Calculated properties

crystal & space group & system & theory & remark & result \\
\hline
PbBiO2Cl & Cmcm & (110) surface, 20.4 Å film & hybrid DFT (HSE06) & - & mean NN distance 2.419 Å; vertical distance between the film's topmost and bottommost nuclei 18.90 Å; shortest nearest-neighbor distance 2.156 Å \\
Ag₇Sn₃ & C2/m & - & DFT (PBEsol) & - & Debye temperature derived from elastic moduli 173.2 K \\
Au₆Pd₅ & C2/m & Cu_Pd defect (next to 6 Au and 6 Pd), sublattice concentration 1/15 & optPBE-vdW & doubtful: it includes the strain energy of another functional's geometry & energy of substitution -0.13 eV \\
As₂Bi₃SbY₆ & P1̄ & - & r2SCAN+D3(BJ) & - & density of states within about 0.4 eV of the Fermi energy 0.137 states/eV per atom \\
Fe₉LaY₂ & R3̄m & - & MACE-MPA-0 (machine-learned potential) & - & average volume per atom 16.0 Å^3/atom \\
CuPd₂V (110) surface & P4/mmm & slab thickness = 9.6 Å & vdW-DF3-opt1 & - & WF 4.87 eV \\
GeH₃K & Pm & Sb_Ge defect, sublattice concentration 1/6 & DFT (PBEsol) & - & energy of substitution 1.83 eV \\
BHf₃Ni₂Rh₃ & P6̄2m & Rh_Ni× defect, supercell of 27 atoms & r2SCAN+rVV10 & - & density of states within about 0.4 eV of the Fermi energy 0.439 states/eV per atom \\
RuRhAl12 & Amm2 & neutral N interstitial, 28-atom cell, from the pure elements & DFT-LDA & doubtful: it includes the strain energy of another functional's geometry & formation enthalpy -2.23 eV \\
AsO₆PbV & P312 & Liᵢ× defect, supercell of 27 atoms & r2SCAN+rVV10 & - & total magnetization of the cell 1 Bohr magnetons; largest atomic spin magnetic moment 0.311 Bohr magnetons \\
Co4SnSb12 & Im-3 & Fe substituting for Co, 1 in 8 & hybrid DFT (HSE06) & - & density of states within about 0.4 eV of the Fermi energy 0.227 states/eV per atom \\
Ba₃Hf₂O₉Zr & P3̄m1 & Cl_O defect (next to 1 Hf and 1 Zr), sublattice concentration 1/18 & DFT (r2SCAN) & doubtful & energy of substitution 4.53 eV \\
S₅Sc₅Se & C2/m & - & DFT (PBEsol) & - & Debye temperature derived from elastic moduli 483.2 K \\
CdF₆Rh & R3̄ & - & hybrid DFT (HSE06) & - & calculated E_LUMO − E_HOMO 2.202 eV; largest atomic spin magnetic moment 0.694 Bohr magnetons \\
Cu₂LaY & P4/mmm & - & WC & - & density of states within about 0.4 eV of the Fermi energy 0.876 states/eV per atom \\
AlBeGaSe₄ & I4̄ & Pb_Al defect, sublattice concentration 1/8 & LMBJ & - & largest atomic spin magnetic moment 0.156 Bohr magnetons \\